Simulation summary

Formula	Symmetry	Case	Theory	Remark	Result
zinc blende Si0.5Ge0.5	#216	native silicon interstitial, ordered alloy, lowest-energy configuration for each charge state	HSE06	not checked against measurements	ΔEf (q = +2, EF = E_VBM) at a hydrostatic volume change ΔV/V0 = -1.5% 132 meV; ΔEf (q = +2, EF = E_VBM) at a hydrostatic volume change ΔV/V0 = +1.5% -127 meV; E_f(ε) − E_f(0) for charge state q = +2 with EF at the VBM, biaxial strain ε = -2% in the (001) plane, most favorable orientation 417 meV; E_f(ε) − E_f(0) for charge state q = +2 with EF at the VBM, biaxial strain ε = +2% in the (001) plane, most favorable orientation 122 meV; strain-induced shift in formation energy for the lowest-energy defect orientation, uniaxial stress along [110], -1% strain, q = +2, EF = E_VBM 195 meV; strain-induced shift in formation energy for the lowest-energy defect orientation, uniaxial stress along [110], +1% strain, q = +2, EF = E_VBM 28 meV
AlN (wurtzite), Y content 16.7% of cation sites	-	(0001) film, +1% biaxial strain, one Al40Y8N48 SQS	r2SCAN	not checked against measurements	lattice constant a 3.260 angstrom; lattice constant c 5.043 angstrom
SOCl2 adsorbed on bare NiSi(010), in the setting Pnma, whose b is the shortest axis	-	coverage 0.89 per nm², reacted: split into SO (on Ni and Si) and 2 × Cl (on Si), 2 S-Cl bonds opened	vdW-DF2	not checked against measurements; the thin slab distorts; the surface is metastable, as it has a lower form; other products may be lower	reactive adsorption energy from the gas (negative if exothermic) -5.10 eV
amorphous In-Ga-Zn oxide (In:Ga:Zn = 5:1:6)	-	O atom (neighbours Zn at 1.91 Å (which has 4 O), Zn at 1.97 Å (4 O), Zn at 2.01 Å (5 O), In at 2.30 Å (6 O); 2.37 Å from the defect) with the most spin in its sphere at interstitial H (charge 0; as H on metal; nearest metals Zn at 1.6 Å, Zn at 1.8 Å, Zn at 2.4 Å, Zn at 3.2 Å and Zn at 3.3 Å)	HSE06 on r²SCAN geometries	a learned potential made the glass; the structure isn't a minimum in HSE06; this form is never the stable one in HSE06	A_iso(¹⁷O) -30.0 MHz; principal ¹⁷O HFCC (smallest in magnitude) 19.0 MHz; ¹⁷O HFC tensor principal value of intermediate magnitude 20.0 MHz; largest-magnitude principal component of the oxygen-17 hyperfine interaction -129 MHz
zinc-blende InP	F-43m	Nb on In's site, charge +2, no free-carrier scattering, 1e20 defects/cm³	PBEsol (partly with r²SCAN force constants) + T-matrix and Boltzmann transport	the same calculation in r2SCAN missed its lab check on dopants that give free carriers; the defect's scattering is probably a little low; from a small supercell, whose images affect the defect strongly	lattice thermal conductivity at room temperature with defect scattering from force-constant changes only 20.0 W m⁻¹ K⁻¹
the reaction CHCHCHCCCHO* → CCHCHCCCHO* + H* on Ir(211)	-	-	harmonic transition-state theory on optB88-vdW//rev-vdW-DF2	the same calculation in rev-vdW-DF2 missed its lab check on barriers	log10(k1/s⁻¹), forward step, T = 200 °C 8.3; log10(k1/s⁻¹), forward step, T = 300 °C 9.2; log10(k1/s⁻¹), forward step, T = 400 °C 9.9; base-10 logarithm of the per-site reverse rate constant in s⁻¹ at 300 °C and unit coverages 6.5
MoHOF3 on Mo(110)	-	-	rev-vdW-DF2	some starts fell apart, so it may be short-lived	Mo–O bond length in the adsorbate 2.12 angstrom
adlayer of acac on Si-terminated PtSi(011) (axes b < a < c)	-	1.58 nm² cell, acac: acetylacetonate	rev-vdW-DF2	not checked against measurements	ΔEf per adsorbate at θ = 0.6 nm⁻² (ref. CH4(g), H2O(g), H2(g)) 3.37 eV; ΔEf per adsorbate at θ = 1.3 nm⁻² (ref. CH4(g), H2O(g), H2(g)) 3.39 eV; ΔEf per adsorbate at θ = 1.9 nm⁻² (ref. CH4(g), H2O(g), H2(g)) 3.42 eV; ΔEf per adsorbate at θ = 3.8 nm⁻² (ref. CH4(g), H2O(g), H2(g)) 3.87 eV; ΔEf per adsorbate at θ = 4.4 nm⁻² (ref. CH4(g), H2O(g), H2(g)) 4.12 eV
hydrogenated amorphous silicon carbon nitride (SiCN:H) with 21 at.% H (model composition Si46N32C26H28)	-	one He atom, bottleneck in one cell, ring of 9 Si + 5 C + 4 N, center 1.21 Å from the closest atom of the pristine glass, closest contact d(He–H) = 1.74 Å	PBE0-D3(BJ) on r²SCAN+rVV10 geometries	not checked against measurements; the glass is a bond-switching model; bonds of the glass change	activation energy for permeation, from the gas phase to the top of the easiest path through the glass 1.06 eV; bottleneck energy of the easiest diffusion path through the glass, relative to the most stable site 1.09 eV
amorphous Si3N4, surface groups: 4.3 NH2/nm² + 4.3 NH/nm²	-	ethanol adsorbed, simulation cell cross-section 1.16 nm²	r²SCAN+rVV10	one patch of a glass that a learned potential made; the slab has a lower form	adsorption-induced change in cell dipole moment, positive with the positive end outward -0.11 e Å; zero-point energy correction to the adsorption energy 0.06 eV; entropy change on adsorption (harmonic approximation, 250 °C, 1 bar) -158 J/(mol K)
Al monovacancy on I4/mmm Al4Ca(101) with Al termination	-	unreconstructed surface, lowest-energy termination	r2SCAN	not checked against measurements; this ideal face wouldn't be stable in equilibrium	effective attempt frequency ν* (Vineyard) for migration along [010] 3.0 THz; imaginary frequency at the top of the migration barrier along [010], given as a positive number 1.2 THz
gas-phase dissociative electron attachment e⁻ + ZrCl2(OEt) → ZrCl2 + OEt⁻	-	-	CCSD(T)//ωB97X-D3(BJ)	not checked against measurements	0 K thermochemical limit for the reaction 3.77 eV
N vacancy close to the Si3N4/GaN interface for the two polar orientations of GaN	-	5.5 Å deep in a-Si3N4 on Ga-face GaN (0001), interface 1, 3 Si neighbours	r2SCAN	one site in one model; includes a wider rearrangement of the stack; the defect moves or rebonds away from this site; not converged with the cell's size; the same calculation in HSE06 missed its lab check	ε(+1/-1) − E_VBM, GaN 1.86 eV
neutral aqueous hydrolysis of Si(OSiH3)(OH)2–OSiH3 (a cluster mimicking SiO2) at the Si–O bond	-	associative reaction in pure water with 3 more waters included explicitly, alternative to the lowest route found	LC-ωPBE-D3(BJ)/SMD//B3LYP-D4	this method missed its lab check	ΔG‡ at 25 °C (maximum rise in G from the reactants or any prior minimum) 91.2 kJ/mol
Zr(NEtMe)4 adsorbed on bare cubic TaN(100), distorted	-	adsorbed without dissociation, 0.65/nm²	rev-vdW-DF2	the thin slab distorts; the surface is metastable, as it has a lower form	shortest Zr_ads–N_surf bond distance 2.13 angstrom
amorphous InGaZnO4	-	O atom (neighbours Ga at 1.91 Å (which has 4 O), In at 2.21 Å (4 O), In at 2.33 Å (6 O), In at 2.42 Å (6 O); 1.95 Å from the defect) at an O vacancy (charge +2; the missing O was bonded to 3 In and 1 Zn; nearest metals In at 2.2 Å, Zn at 2.3 Å, In at 2.4 Å, In at 2.6 Å and Ga at 3.1 Å), 1 eV broadening, energy scale calibrated to ZnO's measured peak	LAK with a full core hole on r²SCAN geometries	not checked against measurements; a learned potential made the glass	σ_peak (O K-edge absorption, 1st of 3 peaks) 1.19 Mb; O K-edge absorption cross section at the 2nd of 3 peaks 0.46 Mb; O K-edge XANES peak cross-section (peak 3 of 3) 0.41 Mb